Computed values

At the hybrid DFT (HSE06) level, the (100) surface plane of BaAuZn₂Si (I4mm) (4.4 Å thick film) shows a calculated energy band gap of 0.00 eV.
According to DFT (PBEsol), NbGaF6 (P-1) (remark: doubtful) has a length of lattice vector c of 6.322 Å.
At the r2SCAN+D3(BJ) level, ZnSbI (C2/c) shows a calculated largest energy gap near the Fermi level of 0.813 eV and a calculated energy gap between occupied and unoccupied states of 0.813 eV.
According to hybrid DFT (HSE06), Zr₃CoAl₃Sn₂ (P6̄2m) has a calculated energy band gap of 0.00 eV.